DFT results

BaNi [Cmcm, #63] by r2SCAN -> density 4.86 g/cm³, cohesive energy 3.27 eV/atom, states at Fermi level 0.517 per eV per atom
FeInO$_{3}$ [Pna2$_{1}$, #33] by r2SCAN -> density 5.99 g/cm³
Ca$_{3}$ScAlSb$_{4}$ [Pnnm, #58] by r2SCAN -> density 4.33 g/cm³, energy above competing phases 66 meV/atom, cohesive energy 3.65 eV/atom
Ca$_{2}$RhO$_{5}$ [Pna2$_{1}$, #33] by r2SCAN -> density 4.45 g/cm³, energy above competing phases 104 meV/atom, cohesive energy 4.90 eV/atom
Ba$_{3}$Ru$_{2}$P$_{4}$ [Pnma, #62] by r2SCAN -> density 5.29 g/cm³, energy above competing phases 201 meV/atom, cohesive energy 4.53 eV/atom, states at Fermi level 0.77 per eV per atom
B$_{3}$AsO$_{6}$ [R3, #146] by r2SCAN -> density 2.88 g/cm³, energy above competing phases 10 meV/atom, cohesive energy 6.06 eV/atom
AcFeNiGe$_{2}$ [I$\bar{4}$m2, #119] by r2SCAN -> density 8.52 g/cm³, energy above competing phases 77 meV/atom, cohesive energy 4.62 eV/atom, states at Fermi level 0.80 per eV per atom
ScSn$_{2}$Bi$_{3}$ [R3m, #160] by r2SCAN+rVV10 -> density 7.64 g/cm³, energy above competing phases 178 meV/atom, cohesive energy 3.24 eV/atom, states at Fermi level 0.17 per eV per atom
Cs$_{3}$FeI$_{5}$ [Pma2, #28] by r2SCAN+U+rVV10 -> density 4.56 g/cm³, energy above competing phases 60 meV/atom
Zn$_{3}$GeO$_{5}$ [P2$_{1}$, #4], non-spin-polarized by r2SCAN -> density 4.97 g/cm³, cohesive energy 4.18 eV/atom
La$_{2}$TiAu$_{4}$O$_{2}$ [P2$_{1}$/m, #11] by r2SCAN+rVV10 -> density 11.25 g/cm³, energy above competing phases 67 meV/atom, cohesive energy 5.54 eV/atom, states at Fermi level 0.33 per eV per atom
Sc$_{2}$Ge$_{2}$Te$_{5}$ [P1, #1] by r2SCAN+rVV10 -> density 5.64 g/cm³, energy above competing phases 19 meV/atom, cohesive energy 4.04 eV/atom
Fe$_{2}$Co$_{2}$B [Cmcm, #63] by r2SCAN -> density 7.86 g/cm³, energy above competing phases 117 meV/atom, cohesive energy 5.12 eV/atom, states at Fermi level 0.58 per eV per atom
La$_{3}$GaP$_{4}$ [R$\bar{3}$m, #166] by r2SCAN+rVV10 -> density 5.16 g/cm³, energy above competing phases 237 meV/atom, cohesive energy 4.99 eV/atom, states at Fermi level 0.02 per eV per atom
Hf7Fe6Ge6H8 [I4/mmm] by r2SCAN -> density 10.42 g/cm³, energy above competing phases 38 meV/atom, cohesive energy 4.66 eV/atom, states at Fermi level 0.26 per eV per atom
LaGeP$_{2}$ [P1, #1] by r2SCAN+rVV10 -> density 4.99 g/cm³, energy above competing phases 163 meV/atom, cohesive energy 4.65 eV/atom
Ni$_{4}$FeGeO$_{8}$ [R3m, #160] by r2SCAN+U -> density 5.76 g/cm³, energy above competing phases 50 meV/atom, states at Fermi level 0.24 per eV per atom
LiP (lithium monophosphide) [P2$_{1}$/c, #14] by r2SCAN -> density 2.01 g/cm³, energy above competing phases -8 meV/atom, cohesive energy 3.09 eV/atom [experiment: density 2.022 g/cm³ (LiAs type, single crystal, X-ray density, X-ray diffraction)]
CaFe$_{2}$ScN$_{3}$ [Pmmn, #59] by r2SCAN -> density 4.64 g/cm³, energy above competing phases 19 meV/atom, cohesive energy 5.26 eV/atom
Cs5InTe4 [I-42m] by r2SCAN+rVV10 -> density 2.78 g/cm³, cohesive energy 2.68 eV/atom
AuNbSe$_{4}$ [P2$_{1}$/c, #14], non-spin-polarized by r2SCAN+rVV10 -> density 7.47 g/cm³, cohesive energy 4.11 eV/atom, states at Fermi level 0.255 per eV per atom
Ba$_{3}$LaCuAs$_{4}$ [P2$_{1}$/c, #14] by r2SCAN -> density 5.34 g/cm³, energy above competing phases 52 meV/atom, cohesive energy 4.06 eV/atom
Hf2WO7 [P-1] by r2SCAN -> density 8.79 g/cm³, energy above competing phases 39 meV/atom, cohesive energy 7.23 eV/atom
LiAl5S8 [F-43m] by r2SCAN -> density 2.64 g/cm³, energy above competing phases 5 meV/atom, cohesive energy 4.39 eV/atom [experiment: Li0.5Al2.5S4 (alloy, spinel, Fd-3m): density 2.65 g/cm³ (X-ray density)]
Eu$_{2}$MoO$_{4}$ [Pbca, #61] by r2SCAN+U -> density 7.65 g/cm³, energy above competing phases -4 meV/atom, states at Fermi level 1.13 per eV per atom
BaNiInO$_{4}$ [Cc, #9] by r2SCAN+U -> density 6.72 g/cm³, energy above competing phases 76 meV/atom
BaCuSeS [Cmce, #64] by r2SCAN -> density 5.55 g/cm³, energy above competing phases 83 meV/atom, cohesive energy 4.11 eV/atom
LaPdBi2 [P21/m] by r2SCAN+rVV10 -> density 10.15 g/cm³, cohesive energy 4.26 eV/atom, states at Fermi level 0.626 per eV per atom
ZrSn$_{2}$Se$_{6}$ [P2$_{1}$/m, #11] by r2SCAN+rVV10 -> density 5.51 g/cm³, energy above competing phases 44 meV/atom, cohesive energy 4.01 eV/atom
Cs$_{3}$Li$_{2}$Al$_{3}$TiF$_{18}$ [R3m, #160] by r2SCAN -> density 3.29 g/cm³, energy above competing phases 26 meV/atom, cohesive energy 4.94 eV/atom
Ba$_{3}$Y$_{2}$P$_{4}$ [C2/m, #12] by r2SCAN -> density 4.37 g/cm³, energy above competing phases 93 meV/atom, cohesive energy 4.53 eV/atom, states at Fermi level 0.04 per eV per atom
TiTa$_{5}$Mn$_{6}$C$_{2}$ [I4$_{1}$md, #109] by r2SCAN -> density 11.18 g/cm³, energy above competing phases 33 meV/atom, cohesive energy 5.98 eV/atom, states at Fermi level 0.41 per eV per atom